{"compound": "the third transition state in the aqueous cleavage of the Si-N bond of Si(NH2)(OH)2-NH2 (a cluster model of silicon nitride) by OH⁻ with N(CH3)4⁺", "system": "3 further explicit waters, etchant at 1 mol/L, its parts already together, associative path; at this point: Si-N breaks and H transfer", "method": "ωB97M-V/SMD//B3LYP-D4", "Si-N Wiberg bond order (bond to the leaving group)": 0.17, "intrinsic atomic orbital (IAO) charge on the Si center [e]": 1.83, "leaving-nitrogen IAO charge [e]": -0.81}
{"compound": "aqueous H₃PO₄ + H₃O⁺ + Si(CH₃)(OH)₂-NHSiH₃ (SiCN cluster model), intermediate of Si-N bond cleavage", "system": "3 further explicit waters, etchant at 1 mol/L, its parts already together, associative path; at this point: adduct", "method": "ωB97M-V/SMD//B3LYP-D4", "Si-N Wiberg bond order (bond to the leaving group)": 0.37, "intrinsic atomic orbital (IAO) charge on the Si center [e]": 1.75, "leaving-nitrogen IAO charge [e]": -0.94}